Calculations on NbSe2F (Amm2) with PBEsol yield a ΔEf of -1.10 eV atom⁻¹.
Calculations on Ge2Si (I4/mmm, tetragonal) with PET-OMat-S (machine-learned potential) yield a mean atomic volume of 19.4 Å³ per atom.
Calculations on CoZn2Al4 (Cmcm) with PBE yield a mean atomic volume of 15.1 Å³ per atom.
With r2SCAN+rVV10, we obtain for Ga3In2NAs4 (R3m, rhombohedral) a mean atomic volume of 22.4 Å³ per atom.